{"formula": "Al2 C3 Zr5", "sg": "R-3m", "xc": "DFT (PBEsol)", "density of states within about 0.4 eV of the Fermi level [states/eV per atom]": 0.360}
{"formula": "MnFe2Co", "sg": "P4mm", "case": "Ti substituting for Mn, 25% Ti", "xc": "DFT (PBEsol)", "density of states within about 0.4 eV of the Fermi level [states/eV per atom]": 0.829, "spin polarisation near the Fermi level [%]": 24.92, "net spin moment of the cell [μB]": 28.66, "largest spin moment on one atom [μB]": 2.583}